Simulation summary

Task: estimate the r²SCAN+rVV10 result for a (210)-oriented ordered In$_{0.75}$Al$_{0.25}$Sb surface [P$\bar{4}$3m, #215] (terminated by a half layer of In, with Sb beneath).
Answer: filled surface states above valence top 0.35 eV and tensile surface stress averaged over directions 0.9 N/m